According to r2SCAN+rVV10, MoRb₂O₄ [Fd-3m] has a shear modulus of 21 GPa and a Young's modulus of 54 GPa.
At the r²SCAN level, NiLaSb [P6₃/mmc] shows a shear modulus of 34 GPa and a Young's modulus of 91 GPa.
At the r²SCAN level, InNi₃N [Pm-3m] shows a shear modulus of 72 GPa and a Young's modulus of 194 GPa.
At the r2SCAN+rVV10 level, Ba4Hf3O8(O2)2 [C2/c] shows a shear modulus of 65 GPa and a Young's modulus of 167 GPa.
According to r²SCAN, Zn₂AuCu₃ [C2/m] has a shear modulus of 35 GPa and a Young's modulus of 98 GPa.
At the r²SCAN level, HgAgBa₄GeSb [P4/mmm] shows a shear modulus of 19 GPa and a Young's modulus of 47 GPa.
According to r²SCAN, HfTa2Co2CuInSnGe [P3m1] has a shear modulus of 89.3 GPa and a Young's modulus of 226 GPa.
At the r²SCAN level, Hf₄Al₂CuCsN₈ [P-3m1] shows a shear modulus of 88 GPa and a Young's modulus of 224 GPa.
According to r²SCAN, In₂₀Nb₇Zr [Cmcm] has a shear modulus of 60 GPa and a Young's modulus of 149 GPa.
At the PBEsol level, InRhMg [F-43m] shows a shear modulus of 24 GPa and a Young's modulus of 67 GPa.
At the r²SCAN level, Tl₂Ge₂O₇ [C2/m] shows a shear modulus of 35 GPa and a Young's modulus of 96 GPa.
At the r2SCAN+U level, Ni17Ga6O26 [P1] shows a shear modulus of 101 GPa and a Young's modulus of 258 GPa.